Calculated properties

formula	space group	case	method	shear modulus μ [GPa]	Young's modulus [GPa]
Al3AsS3	Pmn21	-	r2SCAN+rVV10	27	66
Ga2CuAgTe2Se2	#5	-	r2SCAN+rVV10	22	59
Zr2O3Te	#14	-	r2SCAN+rVV10	44	109
Ir2KO4	#59	-	DFT-r2SCAN	32	86
Sr5Ir4As4Br2F4	I4/mmm	-	r2SCAN+rVV10	40	102
BaSr2TiO5	I4/mcm	no spin	DFT-r2SCAN	48.8	122
HfGe	#194	-	DFT-r2SCAN	61	157
NiSi2	Fm-3m	-	DFT-r2SCAN	58	156
Hf3Lu8Se18	#8	-	r2SCAN+D4	26	63
Lu3AlC3	Pnma	-	DFT-r2SCAN	80	199
AuY3O6	#2	-	DFT-r2SCAN	69	181
Zr4N	#64	-	DFT-r2SCAN	64	162
Al2Au2Sr	#129	-	DFT-r2SCAN	29	79
Hg4Ir4O13	F-43m	-	DFT-r2SCAN	78	203
YCuSn	P63mc	-	DFT-r2SCAN	58	141
Tc2Mo2C3	#12	-	DFT-r2SCAN	92	241
Ga16AuOs6Sc6	#225	-	DFT-r2SCAN	68	174
Ba3Ge4	P42/mnm	-	DFT-PBEsol	23	57
Pd2RuCo3	#160	-	DFT-r2SCAN	76	203
Sn8Mg7GeF48	#148	-	DFT-r2SCAN	28	57
Ru2Sr7O12	#55	-	DFT-PBEsol	48	125
Y3SrSi4	#59	-	r2SCAN+rVV10	57	135
NiGe2	#225	-	DFT-r2SCAN	38	103
MnHAsO3	#162	-	r2SCAN+U+rVV10	12	30